Computed values

When the reaction Zr* + 4 F* + 3 HCOOH(g) → Zr vacancy + ZrF(HCOO)3(g) + 3 HF(g) at a top Zr atom (originally bonded to 6 F; already out on the surface, 6.4 Å from its lattice site) on fluorinated m-ZrO2(-111), F areal density 18.0 × 10¹⁴ cm⁻² (reconstructed surface, 1.33 nm² cell) is calculated with RPBE//r²SCAN+rVV10 (remark: r2SCAN+rVV10 missed its lab check on which materials etch; the surface has many rebuilt forms, and lower ones may exist; the surface is metastable, as it has a lower form), the energy change of the overall reaction per etched atom is 2.20 eV.

We ran HSE06-D3(BJ)//r²SCAN+rVV10 on the etch reaction 1/2 Cr2O3(s) + 3 HCOOH(g) → Cr(HCOO)3(g) + 1.5 H2O(g) of Cr2O3 bulk (R-3c) (remark: only r2SCAN+rVV10 has a lab check's verdict; the last uptake includes an O atom's return to its site) and found that its energy change of the overall reaction per etched atom is 0.86 eV.

When the etch reaction ZnCl2(s) + 2 PEt3(g) → ZnCl2(PEt3)2(g) of ZnCl2 bulk (Pna21) is calculated with HSE06-D3(BJ)//r²SCAN+rVV10 (remark: only r2SCAN+rVV10 has a lab check's verdict), the energy change of the overall reaction per etched atom is -0.83 eV.

When the reaction Zn* + 2 F* + 2 CH3CN(g) → Zn vacancy + ZnF2(CH3CN)2(g) at a top Zn atom (originally bonded to 5 F) on ZnF2(110) (1.65 nm² cell) is calculated with HSE06-D3(BJ)//r²SCAN+rVV10 (remark: not checked against measurements), the energy change of the overall reaction per etched atom is 2.51 eV.

We ran RPBE//r²SCAN+rVV10 on the reaction Cu* + Cl* + HCOOH(g) → Cu vacancy + Cu(HCOO)(g) + HCl(g) at a top Cu atom (originally bonded to 3 Cl) on (110) surface of CuCl (surface area of 1.60 nm² per cell) (remark: r2SCAN+rVV10 missed its lab check on which materials etch; the whole slab distorted, so it may not be the real surface) and found that its energy change of the overall reaction per etched atom is 2.36 eV.

When the reaction Sn* + 4 F* + 2 SiI4(g) → Sn vacancy + SnF2I2(g) + 2 SiFI3(g) at a top Sn atom (originally bonded to 6 F) on (001) surface of SnF4 (surface area of 1.65 nm² per cell) is calculated with HSE06-D3(BJ)//r²SCAN+rVV10 (remark: r2SCAN+rVV10 missed its lab check on which materials etch), the energy change of the overall reaction per etched atom is 1.66 eV.

We ran rev-vdW-DF2//r²SCAN+rVV10 on the reaction Pd* + 2 Cl* + NMe3(g) → Pd vacancy + PdCl2(NMe3)(g) at a top Pd atom (originally bonded to 4 Cl) on (110) surface of α-PdCl2 (surface area of 1.55 nm² per cell) (remark: not checked against measurements) and found that its energy change of the overall reaction per etched atom is 2.90 eV.

We ran r²SCAN+rVV10 on the reaction Sc* + 3 F* + TMEDA(g) → Sc vacancy + ScF3(TMEDA)(g) (TMEDA = tetramethylethylenediamine) at a top Sc atom (originally bonded to 6 F) on six-coordinated surface site of ScF3(100) (surface area of 1.62 nm² per cell) (remark: not checked against measurements; includes a rearrangement of the surface; the vacancy's form may be peculiar to r2SCAN+rVV10) and found that its energy change of the overall reaction per etched atom is 2.17 eV.